First-principles data

Within B3LYP-D4/C-PCM, the intermediate in the aqueous cleavage of the Cd-Te bond of Cd(OH)(H2O)2-TeH (a cluster model of CdTe) by H3PO4 (3 further explicit waters, etchant at 1 mol/L, a path on which the metal first binds the new group; at this point: with the bond whole and a new group other than water on the metal) is found to have an interatomic distance r(Cd-Te) for the bond to the departing group of 2.711 Å.